Computed values

[GGA-PBE] Co2GaSn [P4/mmm], at 3 GPa: volumetric strain = -1.998 %
[GGA-PBE] tetragonal LaInSb [I41md, tetragonal], at 1 GPa: volumetric strain = -2.118 %
[GGA-PBEsol] trigonal Ti2TaCu3 [P3m1, trigonal], at 15 GPa: volumetric strain = -8.677 %
[GGA-PBE] hexagonal close-packed yttrium, at 8 GPa: volumetric strain = -14.71 %
[GGA-PBEsol] CaCu5-type LaCo5 [P6/mmm, hexagonal], at 3 GPa: volumetric strain = -1.929 %
[GGA-PBEsol] trigonal Y2CdSe4 [P3m1, trigonal], at 0.5 GPa: volumetric strain = -1.117 %
[rev-vdW-DF2] trigonal TiPtSe2Te2 [P-3m1, trigonal], at 3 GPa: volumetric strain = -5.412 %
[r²SCAN+D3(BJ)] In2GaSe2S2 [P3m1], at 2 GPa: volumetric strain = -4.505 %
[GGA-PBE] Na4PNF2 [P3m1], at 6 GPa: volumetric strain = -14.91 %
[rev-vdW-DF2] trigonal GST-225, at 4.5 GPa: volumetric strain = -8.460 %
[r²SCAN] rhombohedral PbZnTe2 [R-3m, rhombohedral], at 4 GPa: volumetric strain = -6.642 %
[r²SCAN] tetragonal Pb2ZnTe3 [I4/mmm, tetragonal], at 1 GPa: volumetric strain = -2.487 %
[GGA-PBEsol] tetragonal niobium phosphide (NbP) [I41md, tetragonal], at 7.5 GPa: volumetric strain = -3.434 %
[GGA-PBEsol] tetragonal BaPbSn2O6 [P4/mmm, tetragonal], at 10 GPa: volumetric strain = -5.439 %
[GGA-PBE] rhombohedral Ru2IrNiSi8 [R3m, rhombohedral], at 5 GPa: volumetric strain = -2.983 %
[r²SCAN] tetragonal KInHf2O6 [P4/mmm, tetragonal], at 5 GPa: volumetric strain = -2.730 %